Mg3SeTe2 (Imm2), Zn atom occupying a Mg lattice site (next to 1 Se and 3 Te), 1 out of 15 / DFT (PBEsol) / substitution energy: 1.0 eV
LuLaO3 (P3m1), (11-20) surface plane, slab thickness = 7.5 Å / LAK / ionization energy: 4.5 eV
CdSe (Fm-3m), (0 0 1) surface plane, slab thickness = 14.3 Å / PBEsol+D3(BJ) (remark: doubtful) / density of states within about 0.2 eV of the Fermi level: 0.180 states/eV per atom
NiPdGe (P3m1) / DFT (PBE) / volume: 14 Å³/atom